DFT results

compound; symmetry; system; experiment; method; result
GaAs; P63/mmc; -; GaAs (F-43m): bulk modulus = 75.3 GPa (293 K); DFT (PBEsol); bulk modulus 80 GPa
Se4 Te1 Zn5; I-4m2; (100) in-plane biaxial strain of -2%; -; SevenNet-0 (machine-learned potential); volume 24.2 Å³/atom
L12 MnZn₃; Pm-3m; spins antiparallel between neighbouring (001) planes; -; DFT (PBEsol); net moment 0.00 μB/atom
phosphorus(III) iodide; P6₃; -; -; rev-vdW-DF2; volume 38.4 Å³/atom